{"compound": "orthorhombic In3Ga2As5", "space_group": "Imm2, No. 44", "method": "SevenNet-l3i5 (machine-learned potential)", "shear modulus (Hill average) [GPa]": 24.91, "Young's modulus (Hill average) [GPa]": 64.40, "Poisson's ratio (Hill average)": 0.292, "Vickers hardness (empirical estimate) [GPa]": 3.762, "longitudinal speed of sound in a polycrystal [km/s]": 4.026, "transverse speed of sound in a polycrystal [km/s]": 2.181}
{"compound": "famatinite (Cu3SbS4)", "method": "r²SCAN", "lattice constant a [Å]": 5.371, "lattice constant c [Å]": 10.74, "measured": "a = 5.384, c = 10.77 Å (famatinite, tetragonal)"}
{"compound": "fcc cobalt(110) surface", "system": "7.5 Å slab", "method": "GGA-PBE", "mean distance to the nearest neighbour [Å]": 2.376, "distance between the film's outermost nuclei [Å]": 5.953, "shortest distance between two atoms [Å]": 2.363}
{"compound": "monoclinic Sn2GeSiO8", "space_group": "C2/m, No. 12", "method": "DFT-LDA", "lattice constant a [Å]": 8.995, "lattice constant b [Å]": 5.985, "lattice constant c [Å]": 4.518}